amorphous Al54Hf32Ta14 oxide
functional: r²SCAN+rVV10
remark: a learned potential made the glass
harmonic phonon specific heat at 100 K: 0.139 J g⁻¹ K⁻¹
harmonic phonon specific heat at 150 K: 0.221 J g⁻¹ K⁻¹
harmonic phonon specific heat at 200 K: 0.289 J g⁻¹ K⁻¹
harmonic phonon specific heat at 250 K: 0.344 J g⁻¹ K⁻¹
harmonic phonon specific heat at 300 K: 0.386 J g⁻¹ K⁻¹
harmonic phonon specific heat at 400 K: 0.442 J g⁻¹ K⁻¹

melt-quenched amorphous Zr-P-Cu (18 at.% P and 14 at.% Cu, balance Zr)
functional: r2SCAN meta-GGA
remark: a learned potential made the glass
harmonic phonon specific heat at 100 K: 0.208 J g⁻¹ K⁻¹
harmonic phonon specific heat at 150 K: 0.259 J g⁻¹ K⁻¹
harmonic phonon specific heat at 200 K: 0.284 J g⁻¹ K⁻¹
harmonic phonon specific heat at 250 K: 0.298 J g⁻¹ K⁻¹
harmonic phonon specific heat at 300 K: 0.306 J g⁻¹ K⁻¹
harmonic phonon specific heat at 400 K: 0.314 J g⁻¹ K⁻¹

(ZrO2)0.693(Ta2O5)0.261(Lu2O3)0.046 glass
functional: r²SCAN+rVV10
remark: a learned potential made the glass
harmonic phonon specific heat at 500 K: 0.419 J g⁻¹ K⁻¹
harmonic phonon specific heat at 600 K: 0.433 J g⁻¹ K⁻¹

amorphous Zn73Hf20Ga7 oxide
functional: r²SCAN+rVV10
remark: a learned potential made the glass
harmonic phonon specific heat at 100 K: 0.195 J g⁻¹ K⁻¹
harmonic phonon specific heat at 150 K: 0.274 J g⁻¹ K⁻¹
harmonic phonon specific heat at 200 K: 0.334 J g⁻¹ K⁻¹
harmonic phonon specific heat at 250 K: 0.377 J g⁻¹ K⁻¹
harmonic phonon specific heat at 300 K: 0.408 J g⁻¹ K⁻¹
harmonic phonon specific heat at 400 K: 0.447 J g⁻¹ K⁻¹